We ran B1WC on a neutral Au-on-Cs antisite defect in CsK3Au2Sb2 (Pm) (32 atoms per supercell) and found that its computed largest gap near EF is 1.561 eV and its computed HOMO-LUMO gap is 1.561 eV.